| Formula | Case | Functional | Remark | Result |
|---|---|---|---|---|
| amorphous Si-O-C network in which 9% of the atoms are C and none are H (model stoichiometry Si42C10O64) | reaction Si-O + HCl → Si-Cl + H-O of one molecule with one Si-O bond, in the cleavage product of one 1.65 Å bond selected for a low saddle-point energy, between the attacked Si (bonded to 3 O, 1 C) and the leaving O (bonded to 2 Si, bond angle 92°) | r²SCAN+rVV10 | the glass is a bond-switching model | Si···O separation of the attacked centre and the leaving atom 2.76 angstrom; interatomic distance from the attacked Si center to the Cl of the reacting molecule 2.06 angstrom; distance of the transferred hydrogen atom from the molecule's chlorine atom 2.63 angstrom; r(leaving O···transferred H) 0.96 angstrom |
| (110) surface of molybdenum with a 2×1 superstructure of oxygen in threefold hollows at half-monolayer coverage | surface Mo atom (bonded to 2 O and 10 Mo, and to O of the adsorbate; 1.1 Å below the adsorbate-free surface's top heavy atom) beside intact adsorbed MeCHO, adsorbate coverage of 0.89 per nm² | r²SCAN on r²SCAN+rVV10 geometries | - | ground-state Bader charge of Mo 0.83 e; final-state Bader charge of Mo, including the core-hole charge 0.36 e |